DFT results

| Crystal | System | Method | Electron work function [eV] |
|---|---|---|---|
| LaPdBi2 | (101) thin film, about 8 Å thick (on the ordered crystal's own axes), with Sb for the outermost Bi | r2SCAN | 4.28 |